Crystal & Space group & Functional & Calculated band gap [eV] \\
\hline
CsPbCl3 & I4/mcm & HSE06 & 3.1 \\